[r2SCAN] OsScSi (Pnma, orthorhombic), no spin: crystallographic density D_x = 9.08 g/cm³, E_coh = 6.43 eV per atom, electronic density of states at the Fermi level N(E_F) = 0.845 per eV per atom